First-principles data

Task: estimate the HSE06 result for a defect pair of a N monovacancy and a Be-for-B substitution in c-boron nitride (charge -1, spin 1/2, about Cs symmetry, nucleus: B with 4 N at 1.54 to 1.57 Å, 2.48 Å from the atom with the most spin, mean of 2 alike).
Answer: nuclear quadrupole coupling constant of ¹¹B -0.26 MHz, η 0.27, atomic spin population (Voronoi partitioning) 0.018 electrons, l = 0 projected spin population in the atom's PAW sphere 0.004 electrons and p-orbital spin population in the atom's PAW sphere 0.010 electrons